Simulation summary

the reaction SiH2I2* → SiH2I* + I* on Si-terminated PtSi(011) (axes b < a < c) precovered with 4.4 PF3 per nm², 1.58 nm² cell; harmonic transition-state theory on RPBE//rev-vdW-DF2 (remark: the layer has a lower arrangement that the search missed; the surface itself rearranges; the layer rearranges into a higher form than its reference, and a lower one may exist; the search may have missed a lower arrangement of the layer; the reactant is unbound in this method, so this means little); log10(k_1/s⁻¹), forward step, T = 200 °C -3.9; log10(k_1/s⁻¹), forward step, T = 300 °C -1.1; log10(k_1/s⁻¹), forward step, T = 400 °C 0.9
SiF₂N(CH₃)₂(ads) → SiFN(CH₃)₂(ads) + F(ads) on tetragonal MoSi₂(110) (Mo/Si termination); harmonic transition-state theory on r2SCAN+rVV10//rev-vdW-DF2 (remark: the same calculation in rev-vdW-DF2 missed its lab check on barriers); log10(k_1/s⁻¹), forward step, T = 200 °C 1.0; log10(k_1/s⁻¹), forward step, T = 300 °C 3.3; log10(k_1/s⁻¹), forward step, T = 400 °C 4.9; log10(k_rev/s⁻¹) at 300 °C, per site at unit coverages 9.0
the reaction Ta(NH2)Br5* → Ta(HBr)(NH)Br4* on N-terminated ε-TaN(10-11); harmonic transition-state theory on RPBE//rev-vdW-DF2 (remark: only an estimate, as no saddle converged); log10(k_1/s⁻¹), forward step, T = 200 °C -1.5; log10(k_1/s⁻¹), forward step, T = 300 °C 1.2; log10(k_1/s⁻¹), forward step, T = 400 °C 3.1
CCHC(O)O* dissociation into CHC* and CO₂* on Pt(111); harmonic transition-state theory on RPBE//rev-vdW-DF2; log10(k_1/s⁻¹), forward step, T = 200 °C 5.0; log10(k_1/s⁻¹), forward step, T = 300 °C 6.7; log10(k_1/s⁻¹), forward step, T = 400 °C 7.9; log10(k_rev/s⁻¹) at 300 °C, per site at unit coverages 2.3
reaction Ru(acac)2(CO)2* + O* → Ru(acac)2(CO)* + CO2* on Ru(10-15), acac: acetylacetonate; harmonic transition-state theory on r2SCAN+rVV10//rev-vdW-DF2 (remark: the same calculation in rev-vdW-DF2 missed its lab check on barriers; a lower path, on which other bonds change too, may exist; the barrier may be far too high, as the path may not begin at the reactant's lowest pose; only an estimate, as no saddle converged); log10 of the forward rate constant in site⁻¹ s⁻¹ at 200 °C and unit coverages -4.9; log10 of the forward rate constant in site⁻¹ s⁻¹ at 300 °C and unit coverages -1.8; log10 of the forward rate constant in site⁻¹ s⁻¹ at 400 °C and unit coverages 0.4; log10(k_rev/s⁻¹) at 300 °C, per site at unit coverages -16.4
step SiH₄* + Cl* → SiH₃* + HCl* on Si-terminated TaSi₂(10-12) at a pre-existing Cl coverage of 9.2 per nm², slab cell with a surface area of 1.53 nm²; harmonic transition-state theory on optB88-vdW//rev-vdW-DF2 (remark: the same calculation in rev-vdW-DF2 missed its lab check on clean surfaces' barriers; the surface itself rearranges; an adsorbed state may be short-lived; the layer rearranges into a higher form than its reference, and a lower one may exist; the layer has a lower arrangement that the search missed; the barrier may be too high, as the path starts above the reactants' lowest state; may include a further rebuilding of the surface; the layer is metastable; only an estimate, as no saddle converged); log10 of the forward rate constant in site⁻¹ s⁻¹ at 200 °C and unit coverages -31.4; log10 of the forward rate constant in site⁻¹ s⁻¹ at 300 °C and unit coverages -24.2; log10 of the forward rate constant in site⁻¹ s⁻¹ at 400 °C and unit coverages -19.1
reaction Zr(CH3O)(MeCp)2(CH3)* → Zr(CH3O)(MeCp)2(CH2)* + H* on Al-terminated D023-ZrAl3(110); harmonic transition-state theory on optB88-vdW//rev-vdW-DF2 (remark: the same calculation in rev-vdW-DF2 missed its lab check on barriers); log10(k_1/s⁻¹), forward step, T = 200 °C 6.3; log10(k_1/s⁻¹), forward step, T = 300 °C 7.4; log10(k_1/s⁻¹), forward step, T = 400 °C 8.2; log10(k_rev/s⁻¹) at 300 °C, per site at unit coverages 1.4; log10 of the fraction of gas-phase collisions with the surface that lead to reaction at 300 °C -0.5
NH₃* → NH₂* + H* step on the (101) face of Al/Cu-terminated θ-CuAl₂; harmonic transition-state theory on r2SCAN+rVV10//rev-vdW-DF2 (remark: the same calculation in rev-vdW-DF2 missed its lab check on barriers); log10(k_1/s⁻¹), forward step, T = 200 °C 3.5; log10(k_1/s⁻¹), forward step, T = 300 °C 5.1; log10(k_1/s⁻¹), forward step, T = 400 °C 6.2; log10(k_rev/s⁻¹) at 300 °C, per site at unit coverages 0.1; log10 of the fraction of gas-phase collisions with the surface that lead to reaction at 300 °C -2.2
reaction Ni(CH2CHCH2)(Cp)* → Ni(CH2CCH2)(Cp)* + H* on Ni-terminated δ-Ni2Si(100) (axes b < a < c) precovered with 7.6 H per nm², slab cell with a surface area of 1.05 nm²; harmonic transition-state theory on optB88-vdW//rev-vdW-DF2 (remark: the same calculation in rev-vdW-DF2 missed its lab check on clean surfaces' barriers; the layer rearranges into a higher form than its reference, and a lower one may exist; an adsorbate's ring lies on the surface, and has nearly left its metal; the surface itself rearranges; only an estimate, as no saddle converged; may be too fast, as any rise to the separated fragments isn't counted); log10(k_1/s⁻¹), forward step, T = 200 °C 4.3; log10(k_1/s⁻¹), forward step, T = 300 °C 5.9; log10(k_1/s⁻¹), forward step, T = 400 °C 7.0
reaction of 1,5-COD* with O* forming cyclo[CH₂CH₂CHCHCH₂CHCHCH]* and OH* at Ir(100), cod: 1,5-cyclooctadiene; harmonic transition-state theory on r2SCAN+rVV10//rev-vdW-DF2 (remark: the same calculation in rev-vdW-DF2 missed its lab check on barriers); log10 of the forward rate constant in site⁻¹ s⁻¹ at 200 °C and unit coverages 3.3; log10 of the forward rate constant in site⁻¹ s⁻¹ at 300 °C and unit coverages 4.9; log10 of the forward rate constant in site⁻¹ s⁻¹ at 400 °C and unit coverages 6.1; log10(k_rev/s⁻¹) at 300 °C, per site at unit coverages -2.2
the reaction SiCl4* → SiCl3* + Cl* on Ni(111); harmonic transition-state theory on RPBE//rev-vdW-DF2 (remark: the reactant is unbound in this method, so this means little); log10(k_1/s⁻¹), forward step, T = 200 °C 3.1; log10(k_1/s⁻¹), forward step, T = 300 °C 4.7; log10(k_1/s⁻¹), forward step, T = 400 °C 5.9
Mo(C₆H₆)₂* dissociation into Mo(C₆H₆)* and C₆H₆* on Mo(321); harmonic transition-state theory on r2SCAN+rVV10//rev-vdW-DF2 (remark: the same calculation in rev-vdW-DF2 missed its lab check on barriers; an adsorbate's ring lies on the surface, and has nearly left its metal; close to its periodic image, so may depend on the cell's size; the barrier may be too low, as DFT didn't follow the whole path; DFT didn't follow the whole path; an earlier saddle may be higher); log10(k_1/s⁻¹), forward step, T = 200 °C 11.9; log10(k_1/s⁻¹), forward step, T = 300 °C 12.0; log10(k_1/s⁻¹), forward step, T = 400 °C 12.1; log10(k_rev/s⁻¹) at 300 °C, per site at unit coverages 5.2
reaction Ti(N(CH3)2)2Cl2* + H* → Ti(N(CH3)2)Cl2* + HN(CH3)2* on Al-terminated γ-TiAl(110) precovered with 6.6 H per nm², slab cell with a surface area of 1.37 nm²; harmonic transition-state theory on r2SCAN+rVV10//rev-vdW-DF2 (remark: the same calculation in rev-vdW-DF2 missed its lab check on clean surfaces' barriers; the energy of spin polarization is rev-vdW-DF2's; the layer rearranges into a lower form than its reference; the layer has a lower arrangement that the search missed; the barrier may be too low, as DFT didn't follow the whole path; DFT didn't follow the whole path; the slab's lower magnetic state isn't used; may be too fast, as any rise to the separated fragments isn't counted); log10 of the forward rate constant in site⁻¹ s⁻¹ at 200 °C and unit coverages -7.3; log10 of the forward rate constant in site⁻¹ s⁻¹ at 300 °C and unit coverages -3.6; log10 of the forward rate constant in site⁻¹ s⁻¹ at 400 °C and unit coverages -1.0
reaction Cu(P(CH3)3)(Cp)* + O* → Cu(P(CH3)3)* + cyclo[CH(O)CHCHCHCH]* on Cu(111); harmonic transition-state theory on RPBE//rev-vdW-DF2 (remark: only an estimate, as no saddle converged); log10 of the forward rate constant in site⁻¹ s⁻¹ at 200 °C and unit coverages 8.9; log10 of the forward rate constant in site⁻¹ s⁻¹ at 300 °C and unit coverages 9.5; log10 of the forward rate constant in site⁻¹ s⁻¹ at 400 °C and unit coverages 9.8; log10(k_rev/s⁻¹) at 300 °C, per site at unit coverages 12.6
the reaction Rh(cod)(Cp)* → Rh(Cp)* + cod* on Rh(211) precovered with 1.1 (Cp) per nm², 1.78 nm² cell, cod: 1,5-cyclooctadiene; harmonic transition-state theory on optB88-vdW//rev-vdW-DF2 (remark: the same calculation in rev-vdW-DF2 missed its lab check on clean surfaces' barriers; an adsorbate's ring lies on the surface, and has nearly left its metal; DFT didn't follow the whole path; may be too fast, as any rise to the separated fragments isn't counted); log10(k_1/s⁻¹), forward step, T = 200 °C 9.5; log10(k_1/s⁻¹), forward step, T = 300 °C 10.3; log10(k_1/s⁻¹), forward step, T = 400 °C 10.9
reaction Ni(EtCp)2* → Ni(EtCp)* + (EtCp)* on Ni/Si-terminated NiSi(111) precovered with 2.6 Si per nm², slab cell with a surface area of 1.54 nm²; harmonic transition-state theory on rev-vdW-DF2 (remark: this method missed its lab check on clean surfaces' barriers; DFT didn't follow the whole path; may be too fast, as any rise to the separated fragments isn't counted); log10(k_1/s⁻¹), forward step, T = 200 °C -1.3; log10(k_1/s⁻¹), forward step, T = 300 °C 1.1; log10(k_1/s⁻¹), forward step, T = 400 °C 2.9; log10 of the fraction of gas-phase collisions with the surface that lead to reaction at 300 °C -3.6
Hf(NH₂)Br₂*-to-Hf(HBr)(NH)Br* step over the Hf/N-terminated HfN(100) facet; harmonic transition-state theory on rev-vdW-DF2 (remark: this method missed its lab check on barriers; the path's real top is probably higher; probably too high; only an estimate, as no saddle converged); log10(k_1/s⁻¹), forward step, T = 200 °C -8.4; log10(k_1/s⁻¹), forward step, T = 300 °C -4.3; log10(k_1/s⁻¹), forward step, T = 400 °C -1.5; log10 k_b(300 °C) in s⁻¹, backward reaction 13.1
SiI₂CH₃* dissociation to SiICH₃* and I* on C54-phase TiSi₂(131) with mixed Si/Ti termination (indexed with a < b < c); harmonic transition-state theory on r2SCAN+rVV10//rev-vdW-DF2 (remark: the same calculation in rev-vdW-DF2 missed its lab check on barriers); log10(k_1/s⁻¹), forward step, T = 200 °C 12.3; log10(k_1/s⁻¹), forward step, T = 300 °C 12.3; log10(k_1/s⁻¹), forward step, T = 400 °C 12.4; log10(k_rev/s⁻¹) at 300 °C, per site at unit coverages 9.8
cyclo[CH₂CH₂CH₂CH₂CH₂CH₂CHCH]* → cyclo[CH₂CH₂CH₂CHCH₂CH₂CHCH]* + H* on the Al/Cu-terminated η2-CuAl(001) surface (axes b < c < a); harmonic transition-state theory on r2SCAN+rVV10//rev-vdW-DF2 (remark: the same calculation in rev-vdW-DF2 missed its lab check on barriers); log10(k_1/s⁻¹), forward step, T = 200 °C -7.8; log10(k_1/s⁻¹), forward step, T = 300 °C -4.0; log10(k_1/s⁻¹), forward step, T = 400 °C -1.2; log10(k_rev/s⁻¹) at 300 °C, per site at unit coverages 0.4; log10 of the fraction of gas-phase collisions with the surface that lead to reaction at 300 °C -10.4
cyclo[C(CH₃)N(CH₃)SiN(CH₃)]* ring-opening to SiN(C(CH₃)(NCH₃))(CH₃)* over Co(0001); harmonic transition-state theory on rev-vdW-DF2 (remark: this method missed its lab check on barriers); log10(k_1/s⁻¹), forward step, T = 200 °C 9.5; log10(k_1/s⁻¹), forward step, T = 300 °C 10.1; log10(k_1/s⁻¹), forward step, T = 400 °C 10.5; log10 k_b(300 °C) in s⁻¹, backward reaction 8.9
Si₃H₈(ads) → SiH₃SiH₂SiH₂(ads) + H(ads) on NbSi₂(10-12) (Si termination, F precoverage 16.3 nm⁻²), slab cell with a surface area of 1.53 nm²; harmonic transition-state theory on rev-vdW-DF2 (remark: this method missed its lab check on clean surfaces' barriers; the surface itself rearranges; the layer rearranges into a lower form than its reference; it may split as it lands; the layer has a lower arrangement that the search missed; the barrier may be far too high, as the path may not begin at the reactant's lowest pose; counts from the reactant's rearranged layer; the top may be too high, as its layer is in a higher form than the reactant's; may include a further rebuilding of the surface); log10(k_1/s⁻¹), forward step, T = 200 °C -9.8; log10(k_1/s⁻¹), forward step, T = 300 °C -5.8; log10(k_1/s⁻¹), forward step, T = 400 °C -3.0
the reaction Ni(CH2CHCH2)* → Ni(CH2CHCH)* + H* on Al-terminated NiAl(100); harmonic transition-state theory on rev-vdW-DF2 (remark: this method missed its lab check on barriers); log10(k_1/s⁻¹), forward step, T = 200 °C 5.7; log10(k_1/s⁻¹), forward step, T = 300 °C 7.0; log10(k_1/s⁻¹), forward step, T = 400 °C 7.9; log10(k_rev/s⁻¹) at 300 °C, per site at unit coverages 5.6
reaction HfCp2Cl2* + H* → HfCp2Cl* + HCl* on Si-terminated HfSi(210) (axes b < c < a); harmonic transition-state theory on rev-vdW-DF2 (remark: this method missed its lab check on barriers; freeing the products takes more than this barrier; no saddle, and the path may rise further; a reactant or product has no intact minimum); log10 of the forward rate constant in site⁻¹ s⁻¹ at 200 °C and unit coverages -3.2; log10 of the forward rate constant in site⁻¹ s⁻¹ at 300 °C and unit coverages -0.3; log10 of the forward rate constant in site⁻¹ s⁻¹ at 400 °C and unit coverages 1.8
reaction Ru(acac)2(CO)2* → Ru(CH3C(O)CHC(CH2)O)(acac)(CO)2* + H* on Al/Ru-terminated RuAl(110), acac: acetylacetonate; harmonic transition-state theory on r2SCAN+rVV10//rev-vdW-DF2 (remark: the same calculation in rev-vdW-DF2 missed its lab check on barriers; the slab's lower magnetic state isn't used); log10(k_1/s⁻¹), forward step, T = 200 °C 13.0; log10(k_1/s⁻¹), forward step, T = 300 °C 13.1; log10(k_1/s⁻¹), forward step, T = 400 °C 13.1; log10(k_rev/s⁻¹) at 300 °C, per site at unit coverages 1.2; log10 of the fraction of gas-phase collisions with the surface that lead to reaction at 300 °C 0.0